Simulation summary

| Formula | Symmetry | System | Functional | Result | measured |
|---|---|---|---|---|---|
| Sr2Fe2O5 | P4/mmm | - | rVV10 | density of states within about 0.2 eV of the Fermi level 0.322 states/eV per atom; spin polarisation near the Fermi level -73.71 %; largest spin moment on one atom 3.220 μB | Sr2Fe2O5 (Pnma): ordered moment 4.5 μB (for Fe, 77 K) |
| ZrTe2 | P-3m1 | +1.5% biaxial strain in the (0001) plane | optB88-vdW | density of states within about 0.2 eV of the Fermi level 0.267 states/eV per atom; mean Fermi velocity 3.757 10⁵ m/s; energy relative to the unstrained cell 4.100 meV/atom; mean in-plane stress, positive in tension 1.343 GPa | - |
| ordered W₀.₅Mo₀.₅N | P3m1 | - | DFT (LDA) | density of states within about 0.2 eV of the Fermi level 0.335 states/eV per atom | - |
| HfPtSi₄ | Amm2 | cell parameters taken from TiPtSi₄ | DFT-PBEsol | density of states within about 0.2 eV of the Fermi level 0.440 states/eV per atom | - |